First-principles data

Ga5Al2N5As2 (space group #8) by HSE06 -> theoretical band gap 0.00 eV
LaAu2GaSn (space group #129) by HSE06 -> theoretical band gap 0.00 eV
LiMnPO5 (space group #2), P-site Ge (Ge_P), on 1 of 4 sublattice sites by PBEsol -> M_tot per cell 1 μ_B, maximum spin magnetic moment on a single atom 2.257 μ_B
IrRh4Al5 (space group #123) by HSE06 -> electronic density of states near the Fermi level (within about 0.4 eV) 0.203 states/eV per atom
YRuSi (space group #129), neutral Ru self-interstitial (Ru_i), 24-atom supercell by PBEsol -> electronic density of states near the Fermi level (within about 0.4 eV) 0.650 states/eV per atom
LiTl2TiCl6 (space group #148), Tl-site Pb (Pb_Tl), on 1 of 8 sublattice sites by PBEsol -> electronic density of states near the Fermi level (within about 0.4 eV) 0.400 states/eV per atom, spin polarization around the Fermi energy 99.11 %, M_tot per cell 5 μ_B, maximum spin magnetic moment on a single atom 1.044 μ_B
Zr3Co2Zn (space group #123) by r2SCAN -> electronic density of states near the Fermi level (within about 0.4 eV) 0.901 states/eV per atom
Ti3Nb2Ru5 (space group #123), (110) surface plane, t_film = 8.7 Å by HSE06 -> electronic density of states near the Fermi level (within about 0.2 eV) 0.428 states/eV per atom
Mg14InBi (space group P-6m2), neutral Mg vacancy (next to 1 Bi, 1 In and 10 Mg), 48-atom cell by PBEsol (remark: doubtful) -> electronic density of states near the Fermi level (within about 0.4 eV) 0.417 states/eV per atom
MoRhP (space group #62), (010) surface plane, t_film = 7.8 Å by PBEsol -> theoretical band gap 0.00 eV
Ga5AlAs3Sb3 (space group Cm) by r2SCAN -> a 13.84 angstrom, cell length b 4.177 angstrom, cell length c 11.81 angstrom
NiCuAl2 (space group #225), (110) surface plane, t_film = 8.2 Å by LDA -> electronic density of states near the Fermi level (within about 0.2 eV) 0.434 states/eV per atom
Cs2CaCdI6 (space group P-3m1), (10-10) surface, 21.4 Å film by r2SCAN -> surface formation energy 0.07 J m-2
CoNiCu6Al4 (space group #12) by EV93 -> electronic density of states near the Fermi level (within about 0.4 eV) 0.536 states/eV per atom, spin polarization around the Fermi energy -35.60 %, maximum spin magnetic moment on a single atom 1.775 μ_B
MoCo2Al (space group #123), (110) surface plane, t_film = 3.8 Å by HSE06 -> work function Φ 4.43 eV
AgCu8 (space group #148), (10-11) surface plane, t_film = 11.3 Å by EAM (force field) -> surface formation energy 1.50 J m-2